We ran r²SCAN on W replacing Hf neighboring an O self-interstitial in HfZrO4 (Pc, no. 7) (polar orthorhombic phase, Hf and Zr in alternate (001) planes, charge 0, at a 3-fold site of O, C1 symmetry, local vibrational mode: the highest of 2, mainly a stretch of W-O) (remark: its lab check passed, but had no case like this) and found that its ω_harm is 848 cm-1 and its ω_harm (¹⁶O→¹⁸O at defect O) is 836 cm-1.